DFT results

Crystal & Case & Method & Remark & Result \\
\hline
amorphous HfO₂ with 6.7 OH/nm² after Mo(cht)(CO)₃ → Mo(cht)(CO)₂* + CO & reaction Mo(cht)(CO)2* + H2 → MoH(cht)(CO)2* + H* (with that H on an atom that held the fragment, with further changes of bonds), A = 1.19 nm², P = 10 Pa & transition-state theory on optB88-vdW//r2SCAN+rVV10 & not checked against measurements; one patch of a glass that a learned potential made; other bonds change too; the precursor's own reaction is doubtful; the product can fall back, so it assumes a further step that takes 1 s; the reference surface relaxed to a lower form; the saddle may be that of another motion; the surface rearranged as it relaxed; with estimated vibrations & log10 of the net rate per site in s⁻¹, ignoring competing reactions (150 °C) -17.1; log10 of the net rate per site in s⁻¹, ignoring competing reactions (250 °C) -15.9; log10 of the net rate per site in s⁻¹, ignoring competing reactions (350 °C) -15.1; log10 of the net rate per site in s⁻¹, ignoring competing reactions (450 °C) -14.5 \\
clean ruthenium (0001) surface & reaction [C4H9S]* + HfCp2Me2 → Me* + [C4H9S]Hf(C5H5)2Me (HfCp2Me2 = bis(cyclopentadienyl)dimethylhafnium) at a full inhibitor layer of butanethiol (bound by BuSH → C4H9S* + ½ H2; 5.7 per nm²), less one molecule per cell,, A = 1.57 nm², P = 10 Pa & transition-state theory on rev-vdW-DF2//r2SCAN+rVV10 & not checked against measurements; a higher saddle may lie on the way; from a constrained structure, not a true saddle; with estimated vibrations & log10 of the rate constant of the reaction from the adsorbed state in s⁻¹ (250 °C) -18.0 \\
TiN(100) (clean surface) & reaction ZrCp(NMe2)3 → Zr(C5H5)(NMe2)2* + NMe2* (ZrCp(NMe2)3 = (cyclopentadienyl)tris(dimethylamido)zirconium) at a full inhibitor layer of butanethiol (bound by BuSH → C4H9S* + ½ H2; 5.6 per nm²), less one molecule per cell,, A = 1.78 nm², P = 10 Pa & transition-state theory on rev-vdW-DF2//r2SCAN+rVV10 & not checked against measurements; from a constrained structure, not a true saddle; its electronic state is in doubt; the inhibitors move aside, over an unknown barrier; the reference layer relaxed to a lower form; with estimated vibrations & log10 of the rate constant of the reaction from the adsorbed state in s⁻¹ (250 °C) -47.1 \\
a-SiO₂ (4.1 OH/nm²) & reaction CoCp(CO)2 → Co(C5H5)(CO)* + CO (CoCp(CO)2 = dicarbonyl(cyclopentadienyl)cobalt) at a full inhibitor layer of (dimethylamino)trimethylsilane (bound by SiMe3(NMe2) + H* → SiC3H9* + C2H7N; 2.8 per nm²), less one molecule per cell,, 1.45 nm² supercell & optB88-vdW//r2SCAN+rVV10 & not checked against measurements; one patch of a glass that a learned potential made; the slab has a lower form & reaction energy (from the separated reactants to the adsorbed products) 1.35 eV; reaction energy (from the separated reactants to the separated products) 1.36 eV \\
clean copper (111) surface & reaction NiCp2 → C10H9Ni* + H* (by C-H scission; NiCp2 = bis(cyclopentadienyl)nickel) at a full inhibitor layer of aniline (bound by aniline → C6H6N* + ½ H2; 5.4 per nm²), less one molecule per cell,, A = 1.48 nm², P = 10 Pa & transition-state theory on r2SCAN+rVV10 & not checked against measurements; assumes that the H is carried off; with estimated vibrations & log10 of the net rate per site in s⁻¹, ignoring competing reactions (150 °C) -26.9; log10 of the net rate per site in s⁻¹, ignoring competing reactions (250 °C) -21.7; log10 of the net rate per site in s⁻¹, ignoring competing reactions (350 °C) -18.1 \\
bare W(110) & MoO2Br2 adsorbed on a full inhibitor layer of (dimethylamino)trimethylsilane (bound by SiMe3(NMe2) → SiC5H14N* + ½ H2; 2.0 per nm²), less one molecule per cell,, 1.48 nm² cell & r2SCAN+rVV10 & not checked against measurements & molecular adsorption energy (negative if bound) -5.08 eV \\
Cu2O(100) with 5.6 bridging OH per nm² (a model of copper's native oxide), carrying the product of Ru(chd)(CO)3 → Ru(chd)(CO)2* + CO & H2 adsorbed, 1.43 nm² cell & rev-vdW-DF2//r2SCAN+rVV10 & not checked against measurements & molecular adsorption energy (negative if bound) -0.08 eV \\
a-Al₂O₃ (7.2 OH/nm²) & reaction O-[C4H12NSi]* + WCl5 → O-WCl4* + [C4H12NSi]Cl at a full inhibitor layer of bis(dimethylamino)dimethylsilane (bound by SiMe2(NMe2)2 + H* → SiC4H12N* + C2H7N; 1.8 per nm²), 1.11 nm² supercell & rev-vdW-DF2//r2SCAN+rVV10 & not checked against measurements; from a constrained structure, not a true saddle; one patch of a glass that a learned potential made; the slab has a lower form; the true top may be higher & transition-state energy (relative to the separated reactants) -0.37 eV \\
β-Si₃N₄(0001) covered with Cl (6.0 nm⁻²) and NH (6.0 nm⁻²) & reaction MoF6 → MoF5(Cl)* + F* (in which the surface's Si-Cl bond parts, with what it took from the surface in brackets), 1.50 nm² supercell & r2SCAN+rVV10 & this method missed its lab check on barriers & activation barrier (from the adsorbed state) 1.69 eV; transition-state energy (relative to the separated reactants) 1.43 eV \\
clean molybdenum (110) surface & MoF6 adsorbed on a full inhibitor layer of aniline (bound by aniline → C6H6N* + ½ H2; 2.6 per nm²), 1.54 nm² supercell & r2SCAN+rVV10 & the adsorbed precursor is ionized, so this holds only at about one per cell & shortest distance from the molecule's F to an inhibitor's H 1.75 Å; height of the precursor's Mo above the undisturbed layer's top heavy atom 3.1 Å; net Bader charge of the adsorbed molecule -0.95 e \\